Simulation summary

F-doped 2H-MoSe2 (P63/mmc) with 1% of Se sites substituted (3.2×10²⁰ cm⁻³) (bulk layered crystal, periodic neutral dopants, undoped r2SCAN+rVV10 lattice, site symmetry m, no SOC) was studied in LAK on r2SCAN+rVV10 geometries (remark: not checked against measurements), where its calculated host Eg without dopants equals 1.063 eV.
gaseous TiCl3(OAc) (name: (acetato)trichlorotitanium) was studied in G0W0@ωB97X-D3(BJ)//ωB97X-D3(BJ) (remark: not checked against measurements), where its BE of occupied level 1 (levels counted from the highest, degeneracies grouped) equals 11.3 eV, its BE of occupied level 2 (levels counted from the highest, degeneracies grouped) equals 11.4 eV, its BE of occupied level 3 (levels counted from the highest, degeneracies grouped) equals 11.9 eV, its BE of occupied level 4 (levels counted from the highest, degeneracies grouped) equals 12.1 eV, its BE of occupied level 5 (levels counted from the highest, degeneracies grouped) equals 12.4 eV and its BE of occupied level 6 (levels counted from the highest, degeneracies grouped) equals 12.7 eV.
Within r2SCAN+rVV10, the band of the antisymmetric N-C stretch of CH3 bonded to N (one mode per cell) at the reacting site after the step SiMe3(NMe2) → SiMe3* + NMe2* on bare AlN(10-10) surface (0.9 nm² surface cell) (remark: the product may have lower forms) is found to have an ω_harm of 1167 cm-1 and a vibrational wavenumber in the harmonic approximation with hydrogen exchanged for deuterium of 1164 cm-1.
Within DFT-r2SCAN, a Ga atom (bonded to 5 O; 2.77 Å from the defect) at an O vacancy (charge +2; the missing O was bonded to 3 Ga; nearest metals Ga at 1.8 Å, Ga at 2.1 Å, Ga at 2.4 Å, Ga at 2.8 Å and Ga at 3.3 Å) in Ga2O3 (amorphous) (remark: such values missed their lab check; a learned potential made the glass; the structure isn't a minimum in HSE06; includes a lasting rearrangement of the glass) is found to have a ⁷¹Ga C_Q of 18.8 MHz and a quadrupolar asymmetry parameter ηQ of 0.27.
Within TASK on r2SCAN geometries, P-4m2 GaAlAs2 doped with 1.4×10²¹ cm⁻³ Zn (12.5% of the Ga sites) (ordered alloy, neutral dopants in a periodic supercell, undoped r2SCAN lattice parameters, without SOC) (remark: not checked against measurements) is found to have a doping-induced valence band edge shift (aligned at the host cores) of 0.151 eV, a Bloch character retained by the valence band edge of 96 %, a VBM weight on Zn of 3.8 %, a dopant-induced CB edge shift (host-core reference) of 0.189 eV, an unfolded spectral weight of the conduction band minimum of 95 % and a Zn character of the CBM of 2.5 %.
Within HSE06 on r2SCAN geometries, an O atom (bonded to 1 In, 1 Ga and 1 Zn; 3.37 Å from the defect) at an O vacancy (charge 0; the missing O was bonded to 1 In, 1 Ga and 1 Zn; nearest metals Zn at 2.1 Å, In at 2.3 Å, Ga at 2.5 Å, Ga at 2.6 Å and Zn at 3.2 Å) in amorphous multicomponent oxide with In, Ga and Zn cations in a mole ratio of 3:2:1 (remark: such values missed their lab check; a learned potential made the glass) is found to have a ¹⁷O C_Q of 5.08 MHz.
a wurtzite Zn0.67Mg0.33O(0001) film sandwiched between Si-terminated CoSi2(111) electrodes under short-circuit conditions (8 cation planes thick, ordered alloy with zigzag chains of the rarer cation, fluorite-type CoSi2 strained to fit the film, single domain, planes counted from the interface that the polarization points away from) was studied in r2SCAN+rVV10 (remark: not checked against measurements; an electrode reconstructed; an interface reacted), where its Bader charge averaged over the cations in cation plane 1 equals 1.29 e, its Bader charge averaged over the cations in cation plane 2 equals 1.40 e, its Bader charge averaged over the cations in cation plane 3 equals 1.41 e, its Bader charge averaged over the cations in cation plane 4 equals 1.41 e, its Bader charge averaged over the cations in cation plane 5 equals 1.41 e and its Bader charge averaged over the cations in cation plane 6 equals 1.41 e.
P migration along the coincidence-lattice interface of Cu(111) with Si-terminated 3C-SiC(111) (commensurate 13:9 interface supercell, rotated 13.9°, SiC strained -1.4%/-1.4%) was studied in DFT-r2SCAN (remark: this method missed its lab check; an idealized interface), where its segregation energy from the energetically most favorable site in bulk copper (negative if exothermic) equals -0.94 eV.
Within harmonic transition-state theory on optB88-vdW//rev-vdW-DF2, decomposition of adsorbed Al(CH3)3I to adsorbed Al(CH3)2I and adsorbed CH3 on the Mo(111) surface (remark: the same calculation in rev-vdW-DF2 missed its lab check on barriers; only an estimate, as no saddle converged; further bonds break past the saddle) is found to have a log10 of the forward rate constant in s⁻¹ at 200 °C of 11.3, a log10 of the forward rate constant in s⁻¹ at 300 °C of 11.5, a log10 of the forward rate constant in s⁻¹ at 400 °C of 11.6 and a log10 of the reverse rate constant in s⁻¹ at 300 °C, per site at unit coverages of -0.7.
Within r2SCAN on r2SCAN+rVV10 geometries, one NH3 molecule in Si36O75H6 model of amorphous SiO2 with a 1:6 OH-to-Si ratio (one amorphous cell, at the diffusion path's bottleneck, nearest atom 2.04 Å from its center in the gas-free matrix, minimum penetrant–matrix distance H–O 2.18 Å) (remark: not checked against measurements; the glass is a bond-switching model; one of the path's saddles is unconfirmed, so the barrier may be too low; a lower path may be missing) is found to have an activation energy for permeation, from the gas phase to the top of the easiest path through the glass of 0.10 eV and a diffusion activation energy ED (maximum along the most favourable pathway through the glass, measured from the most stable site) of 0.74 eV.
Within r2SCAN+rVV10, Ge(111), with one H on each top Ge atom, after adsorbing 4.8 HCl per nm² (1.25 nm² cell) (remark: a rebuilt layer, which a real surface needn't reach; from a provisional projection) is found to have an average H–Ge ICOHP of added H bonded to 1 Ge of -6.10 eV and an ICOBI-derived mean bond order of H–Ge bonds formed by added H having 1 Ge in the first coordination shell of 0.93.
gaseous GaMe2(NHMe) (name: dimethyl(methylamido)gallium) was studied in binary-encounter-Bethe (BEB) theory on G0W0 levels//ωB97X-D3(BJ) (remark: this method missed its lab check), where its maximum total electron-impact ionization cross section equals 15.6 Å².
RhAl (CsCl prototype), Σ5 (310)[001] symmetric tilt GB, Zr on Rh site (solute swapped for a Rh atom 2.1 Å from the plane of the boundary, one per 0.84 nm² of boundary area) was studied in DFT-r2SCAN (remark: not checked against measurements), where its bulk-to-segregation-site energy difference for the solute, substitutional in bulk RhAl as reference (negative = exothermic segregation) equals -1.49 eV.
Within r2SCAN molecular dynamics, one impact of a neutral 5 eV H atom on freestanding 1L h-BN (impinging along the normal, aimed 0.1 Å from the highest B, with the line 0.10 Å from an B atom and 1.38 Å from an N atom at the top, surface at 0 K, depths below the host's highest atom (above it negative)) (remark: one trajectory, not a mean) is found to have an Ek(projectile) at t = 0.3 fs of 5.04 eV, an Ek(projectile) at t = 2.3 fs of 5.01 eV, an Ek(projectile) at t = 4.4 fs of 4.76 eV, an Ek(projectile) at t = 7 fs of 0.86 eV, an Ek(projectile) at t = 7.4 fs of 0.11 eV and an Ek(projectile) at t = 10.5 fs of 3.84 eV.
one H2 molecule on free-standing monolayer 1H-MoSe2 with a vacancy of one Mo and three of its Se neighbours (cut from the upper face) was studied in rev-vdW-DF2 on r2SCAN+rVV10 geometries (remark: r2SCAN+rVV10 missed its lab check on the few such cases measured; the defect has reconstructed, with an atom moved to another site; one such state, which may not be the lowest), where its reaction energy for dissociative chemisorption from the gas phase equals -0.337 eV.
the gas-phase oxidative addition Ir(EtCp)(CO) + SiH4 → IrH(EtCp)(SiH3)(CO) was studied in ωB97X-D3(BJ), where its S(products) − S(reactants) at 298 K and 1 bar equals -169.8 J/(mol K) and its change in zero-point energy on reaction equals 12.5 kJ/mol.
A C atom (in C12H29N3Ta; bonded to N and 3 C) of reacted Ta(NtBu)(NEt2)3 (split into C12H29N3Ta (on Si) and C4H10N (on Si)) on pristine p(2×2)-reconstructed Si(100) with buckled dimers (0.42 nm⁻² coverage) was studied in r2SCAN+rVV10 (remark: other products may be lower), where its d(C–N) equals 1.49 angstrom, its minimum C–C bond length equals 1.52 angstrom, its maximum C–C bond length equals 1.53 angstrom and its height z (z = 0 at the top heavy atom of the adsorbate-free surface) equals 2.1 angstrom.
Within r2SCAN+rVV10 on rev-vdW-DF2 geometries, an ordered monolayer of the carboxylic acid C9H18O2 (R-COOH → RCOO* + ½ H2, R = octyl) on bare WC(0001), ending in W (4.55 molecules/nm², 1 per cell) (remark: not checked against measurements; a carboxylate has bent over, and binds through its carbon too) is found to have a grafting energy per molecule from the vapour onto the ungrafted surface (favourable when negative) of -2.66 eV.
an O vacancy near the interface of orthorhombic HfO2(100) on amorphous SiO2 (0.3 Å into the orthorhombic HfO2 from interface 1, at a site bonded to 2 Hf + 1 Si) was studied in HISS (remark: one site in one model; shallow levels aren't counted), where its preferred charge state with EF at the top of the valence band of orthorhombic HfO2 equals 2 e and its stable charge state with the Fermi level at the CBM of orthorhombic HfO2 equals -2 e.
the reactant complex of the gas-phase ligand exchange Rh(acac)(cod) + AlCl3 → Rh(cod)Cl + Al(acac)Cl2 (singlet; acac: acetylacetonate, cod: 1,5-cyclooctadiene) was studied in ωB97X-D3(BJ), where its Rh–O distance (bond broken in the reaction) equals 2.11 angstrom, its Rh–O Mayer BO (bond cleaved in the reaction) equals 0.45, its Al–Cl distance (bond broken in the reaction) equals 2.13 angstrom, its Al–Cl Mayer BO (bond cleaved in the reaction) equals 1.02, its separation of the rhodium and chlorine atoms between which the reaction forms a bond equals 3.01 angstrom and its rhodium-chlorine bond order from Mayer analysis for the bond that the reaction forms equals 0.17.
a polar o-phase (Pca21) Hf0.5Zr0.5O2 (010) film with 4 layers of metal ions and vacuum on both sides (P ∥ c, alternating Hf/Zr planes, 2 H2O(ads)/27 Å² on each face) was studied in HSE06 on r2SCAN+rVV10 geometries (remark: not checked against measurements; sensitive to the arrangement of H; the k-mesh can miss a band edge), where its χ (bulk CBM, two-surface average) equals 2.30 eV.
Within binary-encounter-Bethe (BEB) theory on G0W0 levels//ωB97X-D3(BJ), gaseous Mo(NH3) (name: amminemolybdenum) (remark: not checked against measurements; a ground state's spin is unsure) is found to have a maximum total electron-impact ionization cross section of 12.0 Å² and a position of the maximum in the electron ionisation cross-section of 58 eV.
Within r2SCAN with HSE06 band edges, Bi on Al's site in YAG (Y3Al5O12) (Ia-3d) (on the 16a site with 6 O neighbours at a mean 1.92 Å) (remark: a further charge may be stable) is found to have a most positive stable charge state of 2 e and a lowest charge state that is stable of 0.00 e.
Within DD-PBE0 on HSE06 geometries, interstitial Rh in 4H-SiC (P63mc) (4H polytype, charge 0, spin 1/2, about C1 symmetry, nucleus: Si with 3 C at 1.84 to 1.99 Å and 1 Rh at 2.14 Å, 2.66 Å from the atom with the most spin) (remark: the isotropic part lacks core polarization) is found to have an isotropic hyperfine constant a(²⁹Si) of -24.6 MHz and a ²⁹Si anisotropic HFCC A_aniso (A∥ = A_iso + 2A_aniso) of -5.04 MHz.
An isolated 1.1 nm thick (100) slab of AuAl2 (Fm-3m, no. 225) (thickness 7 atomic layers, two Al-terminated surfaces, T = 300 K, I ∥ [011]) was studied in PBEsol on rescaled r2SCAN geometries (remark: not checked against measurements), where its ballistic conductance per unit width equals 10.4 G₀/nm, its specific ballistic conductance Gb/A equals 0.731 ×10¹⁵ S/m², its conductance per unit cross section relative to bulk in the ballistic limit equals 1.02 and its relative conductivity σ/σ_bulk (constant-τ approximation, same τ for both) equals 0.878.
An N atom (in C6H20N4Ta; bonded to 2 C and Ta; one of 2 alike) of the adsorbed product of the step O-Ta(NMe2)4* + NH3 → O-Ta(NH2)(NMe2)3* + HNMe2 (earlier: Ta(NMe2)5 binds at O-H and loses NMe2 as HNMe2) on α-cristobalite SiO2(101) surface with 4.9 single silanol groups per nm² (0.61 nm⁻² coverage) was studied in HSE06 ΔSCF on r2SCAN+rVV10 geometries (remark: not checked against measurements; the product may have lower forms), where its shift of the N 1s binding energy relative to N bonded to 2 C and Ta in gaseous Ta(NMe2)5, mean over 5 alike atoms equals 0.79 eV.
Within DFT-r2SCAN, InAs (F-43m) (in biaxial tension in (100), equal strains in the plane, free along its normal) is found to have an in-plane Cauchy stress (σ1 + σ2)/2 under 12% biaxial strain of 6.46 GPa, an in-plane Cauchy stress (σ1 + σ2)/2 under 14% biaxial strain of 7.17 GPa, an in-plane Cauchy stress (σ1 + σ2)/2 under 16% biaxial strain of 7.84 GPa, an in-plane Cauchy stress (σ1 + σ2)/2 under 18% biaxial strain of 8.32 GPa, an in-plane Cauchy stress (σ1 + σ2)/2 under 20% biaxial strain of 8.58 GPa and an in-plane Cauchy stress (σ1 + σ2)/2 under 21% biaxial strain of 8.58 GPa.
Within r2SCAN+rVV10, a surface Ge atom (bonded to 2 Si and Ge, and to C of the adsorbate; 0.5 Å below the adsorbate-free surface's top heavy atom) beside intact adsorbed hexafluorobutadiene on clean, dimerized Si0.5Ge0.5(100) with p(2x2) dimer buckling (0.82 nm⁻² coverage) (remark: one random arrangement of the alloy) is found to have a d(Ge–Si) of 2.40 angstrom, an interatomic distance between bonded Ge atoms of 2.44 angstrom and a germanium–carbon bond distance to the adsorbate of 2.02 angstrom.
interstitial H near the interface of HfO2/SiO2 on Si(001) (2.0 Å into the amorphous HfO2 from interface 3, the second interface of SiO2 with HfO2, bonded to 1 O at charge +1, bonded to 2 Hf at charge -1) was studied in HISS (remark: one site in one model; shallow levels aren't counted; its depth differs with its charge), where its ground-state charge state in the p-type limit (EF at the Si VBM) equals 1 e and its charge state of lowest formation energy at the Si conduction band minimum equals -1 e.
Within r2SCAN on HSE06 geometries, the F–Ga complex (F_i–Ga_Zr) in monoclinic ZrO2 (charge -1, spin 1/2, about C1 symmetry, nucleus: Ga with 4 O at 1.90 to 1.97 Å, part of the defect, 3.56 Å from the atom with the most spin) (remark: this charge is never the stable one) is found to have a ⁶⁹Ga quadrupole coupling constant of 23.2 MHz and a Voronoi spin population of the atom of 0.000 electrons.
A surface Si atom (bonded to 4 Ti and Si, and to Zr of the adsorbate; 0.1 Å below the adsorbate-free surface's top heavy atom) beside intact adsorbed ZrCp(NMe2)3 on bare (001) surface of C54-TiSi2 (0.64 nm⁻² coverage) was studied in r2SCAN ΔSCF on r2SCAN+rVV10 geometries (remark: its lab check passed, but had no case like this; the thin slab distorts; the surface is metastable, as it has a lower form; at best metastable, as a reacted form is lower), where its Si 2p3/2 core-level binding energy relative to EF (calibrated against one experimental peak) equals 98.84 eV, its Si 2p3/2 core-level shift with respect to the substrate line equals -0.13 eV, its initial-state contribution to the substrate-referenced silicon 2p3/2 binding-energy shift equals -0.05 eV and its Si 2p3/2 final-state shift vs. the substrate line equals -0.08 eV.
The reaction Si-O + CH3OH → Si-OCH3 + H-O of one molecule with one Si-O bond in amorphous SiOCN containing 11 atomic percent hydrogen (modeled as Si40O40N18C10H14) (at one 1.68 Å bond picked for a low product, with the attacked Si bonded to 2 O, 1 N and 1 C, and the leaving O to 2 Si at an angle of 153° to the bond) was studied in PBE0-D3(BJ) on r2SCAN+rVV10 geometries (remark: the glass is a bond-switching model), where its calculated electronic gap of the cell at k = 0 before the gas molecule enters equals 6.46 eV, its calculated Γ-point band gap of the supercell in the pre-reaction complex equals 6.46 eV, its calculated Γ-point band gap of the cell at the transition state equals 6.40 eV and its calculated Γ-point electronic gap of the cell in the reaction's final state equals 6.49 eV.